First-principles data

compound & symmetry & system & theory & remark & energy gain over off-centre carbon on a vacant cobalt site, with any replaced atom transferred to the bulk [eV] \\
\hline
Co & Fm$\bar{3}$m & carbon at an interstitial site, supercell size: 108 sites & r²SCAN & not checked against measurements; r2SCAN overstates cobalt's moment & 1.35 \\